{"formula": "monoclinic ZrO2", "sg": "P21/c", "case": "Ga on Zr's site next to La on Zr's site, charge -1, spin 1/2, about C1 symmetry, nucleus: Zr with 7 O at 2.02 to 2.34 Å, 2.14 Å from the atom with the most spin", "xc": "HSE06", "remark": "this charge is never the stable one; the isotropic part lacks core polarization", "anisotropic component (A∥ − A_iso)/2 of the ⁹¹Zr hyperfine tensor [MHz]": -1.12}
{"formula": "HfZrO4", "sg": "Pc", "case": "W on Hf's site next to a vacancy of Hf, polar orthorhombic phase, Hf and Zr in alternate (001) planes, charge -1, spin 1/2, about C1 symmetry, nucleus: Zr with 7 O at 2.03 to 2.30 Å, 4.17 Å from the atom with the most spin", "xc": "r²SCAN on HSE06 geometries", "remark": "this charge is never the stable one; the isotropic part lacks core polarization; in a test radical the isotropic part was over 25% off the all-electron value", "anisotropic component (A∥ − A_iso)/2 of the ⁹¹Zr hyperfine tensor [MHz]": -3.20}